When La3Si(001) surface (I4/mmm, no. 139) is calculated with DFT-PBE, the surface energy σ is 0.64 J m-2.
In the lab, USiS (P4/nmm) shows a density of 8.42 g/cm³ (tetragonal, calculated from X-ray cell). When USiS (P4/nmm) is calculated with DFT-r2SCAN, the D_calc is 8.14 g cm⁻³, the decomposition energy ΔE_d (compound minus competing phases) is 52 meV atom⁻¹, the cohesive energy is 5.52 eV atom⁻¹ and the density of states at the Fermi level is 1.02 per eV per atom.
When ScTi (P4/mmm, no. 123) is calculated with DFT-r2SCAN, the D_calc is 3.60 g cm⁻³, the decomposition energy ΔE_d (compound minus competing phases) is 126 meV atom⁻¹, the cohesive energy is 4.23 eV atom⁻¹ and the density of states at the Fermi level is 0.55 per eV per atom.
We ran DFT-r2SCAN on CaScGe2(100) surface (P2_1/m, no. 11) and found that its work function Φ is 2.44 eV.
When ScOI(100) surface (C2/m, no. 12) is calculated with r2SCAN+rVV10, the ionisation energy I at the semilocal level is 5.94 eV and the χ (semilocal DFT) is 3.64 eV.
When α-MgPd3 is calculated with DFT-r2SCAN, the net spin moment is 0.00 Bohr magnetons per atom.
We ran DFT-r2SCAN on interstitial O in CsRb3Zn2O4 (Cm, no. 8) and found that its O–host binding energy for a single guest atom is 0.48 eV, its excess volume of the cell with one added O atom over the pristine cell is 11.0 Å^3 and its net cell magnetic moment change ΔM for one added O atom is 0.00 μ_B.
We ran optB86b-vdW on TlGaF6 (Pmmm) and found that its D_calc is 6.69 g cm⁻³ and its decomposition energy ΔE_d (compound minus competing phases) is 68 meV atom⁻¹.
When S on Cl's site in Cs2HfCl6 (Fm-3m) is calculated with r2SCAN+rVV10, against HSE06's band edges, the defect donor level below the conduction band edge is 3.82 eV, the dopant's acceptor transition level relative to the VBM is 2.65 eV and the trap depth of the deepest defect level, relative to the nearest band edge is 2.65 eV.
When AlTaN2 (P6_3/mmc, no. 194) is calculated with DFT-HSE06, the computed bandgap energy is 1.63 eV.
We ran r2SCAN+rVV10 on CsIr2P2 (I4/mmm, no. 139) and found that its D_calc is 8.73 g cm⁻³, its decomposition energy ΔE_d (compound minus competing phases) is -116 meV atom⁻¹, its cohesive energy is 5.36 eV atom⁻¹ and its density of states at the Fermi level is 0.22 per eV per atom.
When InP, doped with 10^18.3 cm⁻³ Zn, grown at 475 °C with anion share 0.33 and 10^−1 bar of hydrogen, annealed at 475 °C is calculated with VASP (PBEsol with hybrid band edges), the log10 of the free hole concentration p in cm⁻³ is 17.06, the acceptor ionization energy E_A is 0.0341 eV, the log10 of the compensating charge concentration in cm⁻³ is 17.9 and the supersaturation (μ − μ_sat) is 0.0826 eV.